Calculated properties

Q: What does r2SCAN+rVV10 give for HNMe2 adsorbed on chlorinated monoclinic HfO2(-111), with 2.3 terminal Cl and 6.9 bridging Cl per nm² (coverage 0.76 per nm², intact)?
A: The d_min(N_ads···Hf_surf), nonbonded is 3.56 Å.